Simulation summary

Calculations on a 2D form of LaHBr₂ (P6₃/mmc, hexagonal) (2 layers) with r²SCAN+D3(BJ) yield an E_vac − E_VBM of 7.4 eV.